{"formula": "Mg1 N3 Sm1 Sr2", "sg": "C2/m, No. 12", "xc": "DFT (r2SCAN)", "ΔE_f [eV atom⁻¹]": -1.0}
{"formula": "Mn2Fe2Ir2AlB2", "sg": "Cmmm", "xc": "DFT (r2SCAN)", "energy of the FM state above the lowest magnetic order (collinear or noncollinear) [meV per magnetic atom]": 0.0}
{"formula": "NiSO3·5H2O", "sg": "P1, No. 1", "xc": "r2SCAN+rVV10", "compression modulus [GPa]": 36}
{"formula": "O6 Si1 Sr2 Ti1", "sg": "I41/amd, No. 141", "xc": "DFT (r2SCAN)", "average volume per atom [Å³ per atom]": 11}
{"formula": "AgHg2InTe4", "sg": "I-42m", "xc": "r2SCAN+rVV10", "shear modulus [GPa]": 13, "modulus of elasticity [GPa]": 36}
{"formula": "Ca1 Sn4", "sg": "P-3m1, No. 164", "xc": "DFT (r2SCAN)", "average volume per atom [Å³ per atom]": 33}
{"formula": "Ca2 Si1", "sg": "P4/n, No. 85", "xc": "diffusion Monte Carlo on cohesion (with LDA's fixed nodes, against r2SCAN+rVV10)", "diffusion Monte Carlo correction to the cohesive energy [eV atom⁻¹]": -0.50}
{"formula": "Hf1 O7 Ru1 Ta1", "sg": "P21/c, No. 14", "xc": "r2SCAN+rVV10", "average volume per atom [Å³ per atom]": 12}